r2SCAN meta-GGA predicts that Y₂Ag₂US₆ (C2/m) has an electron density of states mass of 3.2 m_e, an effective density of conduction states at 300 K of 1.4e+20 per cm³, a distance to the next conduction band of its spin of 0.23 eV, a distance to the conduction bottom of the other spin of 0.48 eV, a hole mass of 8.0 m_e and a hole density of states mass of 4.7 m_e. r2SCAN meta-GGA predicts that Y2MgHfO6 (P21/c) has an electron density of states mass of 1.2 m_e, an effective density of conduction states at 300 K of 3.5e+19 per cm³, a distance to the next conduction band of 0.27 eV, a hole mass of 2.2 m_e, a hole density of states mass of 3.0 m_e and an effective density of valence states at 300 K of 1.3e+20 per cm³. r2SCAN meta-GGA gives Mg₂PSe (Cmmm) an electron density of states mass of 0.51 m_e, an effective density of conduction states at 300 K of 9.1e+18 per cm³, a distance to the next conduction band of 0.86 eV, a hole mass of 0.89 m_e, a hole density of states mass of 2.1 m_e and an effective density of valence states at 300 K of 7.5e+19 per cm³. r2SCAN meta-GGA predicts that Ca₂(O₂)F₂ (C2/m) has an electron density of states mass of 2.7 m_e, an effective density of conduction states at 300 K of 1.1e+20 per cm³, a distance to the next conduction band of 1.62 eV, a hole mass of 8.7 m_e, a hole density of states mass of 14 m_e and an effective density of valence states at 300 K of 1.4e+21 per cm³. r2SCAN meta-GGA gives K2Hg(SeO3)2 (R-3m) an electron density of states mass of 0.57 m_e, an effective density of conduction states at 300 K of 1.1e+19 per cm³, a distance to the next conduction band of 2.17 eV, a hole mass of 11 m_e, a hole density of states mass of 22 m_e and an effective density of valence states at 300 K of 2.6e+21 per cm³. r2SCAN+rVV10 gives C₁₄H₁₈BrNO₃S (P1̄) an electron density of states mass of 8.9 m_e, an effective density of conduction states at 300 K of 6.6e+20 per cm³, a distance to the next conduction band of 0.00 eV, a hole density of states mass of 18 m_e, an effective density of valence states at 300 K of 1.9e+21 per cm³ and a distance to the next valence band of 0.00 eV. r2SCAN+rVV10 gives GeCl2 (C2/c) an electron density of states mass of 0.66 m_e, an effective density of conduction states at 300 K of 1.4e+19 per cm³, a distance to the next conduction band of 0.77 eV, a hole mass of 0.93 m_e, a hole density of states mass of 1.2 m_e and an effective density of valence states at 300 K of 3.1e+19 per cm³. r2SCAN meta-GGA gives Na₃Cd₂SbS₆ (C2/m) an electron density of states mass of 1.1 m_e, an effective density of conduction states at 300 K of 2.8e+19 per cm³, a distance to the next conduction band of 2.26 eV, a hole mass of 1.5 m_e, a hole density of states mass of 5.2 m_e and an effective density of valence states at 300 K of 3e+20 per cm³. r2SCAN+rVV10 gives C₁₀H₁₄CoN₈O₂ (C2/m) an electron density of states mass of 16 m_e, an effective density of conduction states at 300 K of 1.6e+21 per cm³, a distance to the next conduction band of its spin of 1.47 eV, a hole mass of 19 m_e, a hole density of states mass of 12 m_e and an effective density of valence states at 300 K of 1e+21 per cm³. r2SCAN meta-GGA gives ScF3 (R-3c) an electron density of states mass of 8.1 m_e, an effective density of conduction states at 300 K of 5.8e+20 per cm³, a distance to the next conduction band of 0.00 eV, a hole mass of 4.9 m_e, a hole density of states mass of 17 m_e and an effective density of valence states at 300 K of 1.7e+21 per cm³. r2SCAN+rVV10 predicts that C₁₄H₁₄N₂O₆Sn (C2/c) has an electron density of states mass of 17 m_e, an effective density of conduction states at 300 K of 1.7e+21 per cm³, a distance to the next conduction band of 0.00 eV, a hole mass of 29 m_e, a hole density of states mass of 15 m_e and an effective density of valence states at 300 K of 1.5e+21 per cm³. r2SCAN meta-GGA predicts that Cs3Au2O4 (C2) has an electron density of states mass of 9.1 m_e, an effective density of conduction states at 300 K of 6.9e+20 per cm³, a distance to the next conduction band of 0.36 eV, a hole mass of 6.5 m_e, a hole density of states mass of 4.4 m_e and an effective density of valence states at 300 K of 2.3e+20 per cm³.